First-principles data

Formula; Space group; Method; Result
In2SnI4; C2/m; DSH; calculated direct band gap 2.516 eV
CaSrNF; R3m; HSE06; formation enthalpy -1.90 eV atom⁻¹